Computed values

Task: estimate the DFT (r2SCAN) result for a Mo atom occupying a Si lattice site (Mo_Si) in 4H-silicon carbide (space group P6_3mc) (4H polytype, quasi-cubic (k) Si site, charge +1, 1 unpaired electron) (remark: rough, as its electronic state depends on the k-points).
Answer: on-site force constant of Mo along the softest direction 20.9 eV/Å², on-site force constant of Mo along the intermediate principal axis 25.3 eV/Å² and maximum principal value of the onsite force-constant tensor Φii of the molybdenum atom 34.5 eV/Å²